When ordered Fe2Sb0.25As0.75 in I4mm, #107 is calculated with r2SCAN+rVV10 (remark: doubtful: it includes the strain energy of another functional's geometry), the formation energy referenced to the P4/nmm phases of Fe2As and Fe2Sb is 24.77 meV/atom.